[HSE06 on r2SCAN geometries] InGaZnO4 quenched into the amorphous state at 270 K ps⁻¹, Zn atom (bonded to 4 O at 1.92 to 2.02 Å) (the lower in coupling of 2 such), defect-free quenched configuration #1 (remark: such values missed their lab check; a learned potential made the glass): quadrupole coupling C_Q of ⁶⁷Zn = -21.5 MHz